Ge1 Mg1 Sr1 (space group Pnma) by r²SCAN → mass per unit volume 3.96 g cm⁻³, formation energy ΔEcp relative to the most competing phases 11 meV per atom, atomisation energy per atom 3.09 eV atom⁻¹
Cu2 Sc3 Zr1 (space group P4/mmm) by r2SCAN+rVV10, with independent particles → film k at 248 nm 2.12, optical constant n of the film at a wavelength of 248 nm 1.68
δ-FeAl3Si2 (space group Pbcn), (110) surface plane, no spin by r²SCAN → γ_surf 1.32 J/m^2
Au1 Tc5 Zr6 (space group P-3m1) by phonons alone in PBEsol, at 300 K → electron mean free path λ (300 K) 9.3 nm
Ba5 Mo2 N7 (space group P-1) by r²SCAN (remark: without LO-TO splitting) → highest-frequency Γ mode without LO–TO splitting 842 1/cm
orthorhombic indium vanadate, temperature: 300, mass of: In, mass: 31.0 by Boltzmann equation in r2SCAN, with In's mass set to 31 → relative coherence contribution to the lattice thermal conductivity at 300 K (BTE, r2SCAN, one element's mass changed) 2.49 %, four-phonon scattering fraction for heat-carrying modes at 300 K from the Boltzmann transport equation with r2SCAN and an altered atomic mass for one element 6.9 %, mean free path above which phonons carry half of the heat at 300 K (Boltzmann transport equation, r²SCAN, altered mass for one element) 41.6 nm, r2SCAN phonon thermal conductivity in the a direction at 300 K from Boltzmann transport theory with one element's mass artificially altered 17.91 W/mK, b-axis lattice thermal conductivity at 300 K (BTE, r2SCAN) with the atomic mass of one element changed 12.21 W/mK, κph ∥ c (300 K, phonon BTE, DFT-r2SCAN, modified mass for one element) 13.95 W/mK
Ca5 Ga6 O14 (space group Cmc21) by PBE0 → volume 13.6 Å^3/atom
Cd1 Sb4 Sn2 Zn1 (space group I-4) by r²SCAN → formation energy from the elements -0.10 eV atom⁻¹
Cu3Mo2O8(OH)2 (space group P-1) by Boltzmann equation in the hybrid HSE06 → mean fractional phonon linewidth ⟨Γ/ω⟩ at T = 300 K from HSE06 4.5 %
Ta3 W1 (space group Immm) by r²SCAN → mass per unit volume 17.30 g cm⁻³, formation energy ΔEcp relative to the most competing phases -2 meV per atom, atomisation energy per atom 8.02 eV atom⁻¹, Fermi-level density of states 0.86 per eV per atom
Ir7 Sc4 Si6 (space group Im-3m) by r²SCAN → volume 15.2 Å^3/atom
chalcopyrite copper aluminium diselenide (space group I-42d), temperature: 300 by r²SCAN → lattice thermal conductivity along [001] at 300 K obtained by solving the BTE with r2SCAN force constants 6.12 W/mK
NdYI3 (space group C2/m) by r2SCAN+rVV10 → compression modulus 20 GPa
S5 Sc6 Se1 (space group C2/m) by r²SCAN → line resistivity at 8 nm linewidth and 300 K (square cross-section, r2SCAN with any spin-orbit coupling correction) 51.2 μΩ·cm, Drude relaxation time at 300 K (r2SCAN, with any spin-orbit correction) 5.8 fs, r2SCAN Ziman electron-phonon resistivity at 77 K, SOC-corrected where applicable 6.98 μΩ·cm, bare plasma frequency from the r2SCAN functional, after any correction for spin-orbit effects 4.31 eV, relative temperature coefficient of the electron-phonon resistivity, d(ln ρ)/dT, at 300 K 0.364 % per K, ratio of worst-direction to best-direction resistivity in r2SCAN, after any SOC correction 1.63
distrontium cerate (space group Pbam) by r2SCAN+rVV10 → volume 16.1 Å^3/atom
Mo1 O6 Sn2 (space group Cmmm) by HSE06 → calculated band gap 1.86 eV
B4 W1 Y1 (space group Pbam) by G₀W₀@r2SCAN (with r2SCAN's spin-orbit coupling added) → calculated lowest direct G₀W₀ quasiparticle gap including SOC 0.53 eV, calculated energy difference between the lowest direct and fundamental quasiparticle gaps (G₀W₀ including spin–orbit coupling) 0.14 eV
chalcopyrite MgSnAs2 (space group I-42d) by r²SCAN → mass per unit volume 4.40 g cm⁻³, formation energy ΔEcp relative to the most competing phases -40 meV per atom, atomisation energy per atom 3.09 eV atom⁻¹
Ba5 Ce4 O15 Zr1 (space group C2/m) by HSE06 → calculated band gap 4.39 eV
KNb6Se8 (space group P-3) by r²SCAN → formation energy from the elements -1.09 eV atom⁻¹
Cd1 Li3 (space group I4/mmm) by phonons alone in r2SCAN, at 300 K → electron mean free path λ at 300 K (r2SCAN, with any SOC correction) 9.1 nm, resistivity due to phonon scattering at 300 K, calculated with the r2SCAN functional and any correction for spin-orbit interaction 11.70 μΩ·cm
C4 N1 Zr8 (space group R-3m) by r²SCAN → shear modulus μ 99 GPa, Young's modulus 248 GPa
Al1 Ge1 Te3 (space group P-31m) by r2SCAN with independent particles and HSE06's gap, at long wavelengths → long-wavelength birefringence in the independent-particle approximation 0.570, static refractive index in the independent-particle approximation 3.40
Ag2 In2 Se3 Te1 (space group C2) by r2SCAN+rVV10 (remark: with a line 92% as strong at 208 cm⁻¹) → frequency of the most intense IR-active mode 192 1/cm